Simulation summary

r2SCAN with independent particles and G0W0's gap, where absorption reaches 1 per μm predicts that GeSi2O6 (C2) (gap: G0W0, wavelength: 589, thickness: 500) (remark: by direct transitions alone, 0.44 eV above the indirect gap) has an optical absorption edge taken at α = 1 μm⁻¹ of 8.38 eV.
r2SCAN with independent particles and HSE06's gap, where absorption reaches 1 per μm gives GdAu$_3$O$_6$ (No. 88) (gap: HSE06, wavelength: 1064, thickness: 500) (remark: 0.39 eV above the gap) an optical absorption edge taken at α = 1 μm⁻¹ of 3.29 eV.